Computed values

Formula, Symmetry, System, Method, Remark, Calculated band gap [eV], observed
ZrV2Ru3, P4/mmm, -, r2SCAN, -, 0.0, -
LiCuGa₂S₄, I4̄2m, -, r2SCAN+D3(BJ)-ATM, -, 1.7, -
CsAlSe₂, Ama2, constrained to the CsAlTe₂ lattice, RS-DDH, -, 4.4, -
MgZnSSe, R3m, at 1.5 GPa, HSE06, -, 2.8, -
TiVCSi, Pmm2, -, HSE06, -, 0.0, -
Hf₂ZrSSe₅, Cm, biaxially strained by -2% in the (001) plane, LDA, doubtful: the gap is so narrow that the bands may be crossed or inverted, 0.0, -
CsK₄H₅, C2/m, "biaxially strained by -1.5% in the (001) plane, cell otherwise fixed", HSE06, -, 3.9, -
Ga₆P₂AsSb₃, P3m1, -, r2SCAN+SOC, -, 0.0, -
CaAlF₆, Fm3̄m, -, TPSS, -, 0.0, -
YVO4, I41/amd, at 6 GPa, DD-r2SCANH, -, 5.4, YVO4 (I41/amd) at ambient pressure: band gap = 3.8 eV
PbB₂ZrS₅O, P1, -, HSE06, -, 2.4, -
GaAl₂N₂Sb, P2₁, constrained to the GaAl₂N₂As lattice, HSE06, -, 1.5, -